* Pb₂ZrTiO₆ (Cc): HSE06 theoretical least direct gap 3.84 eV, theoretical band gap with spin-orbit coupling 3.59 eV, theoretical least direct gap with spin-orbit coupling 3.59 eV
* Sr₃Fe₂GaO₉ (P3̄m1): r²SCAN+U magnetic moment 0.48 μB/atom